First-principles data

Compound & Symmetry & System & Functional & Work function [eV] & observed \\
\hline
Zr & - & (111) film, about 10 Å thick & PW91 & 4.48 & - \\
WC-type niobium mononitride (11-20) surface & #187 & 7.3 Å thick & PBE & 3.63 & NbN (phase not stated): work function 3.92 eV \\
CoRhAl2 & P4/mmm & (110) surface, 4.2 Å film & optB88-vdW & 4.63 & - \\
FeB-type titanium monosilicide (100) surface & - & 12.9 Å thick & r2SCAN & 2.88 & - \\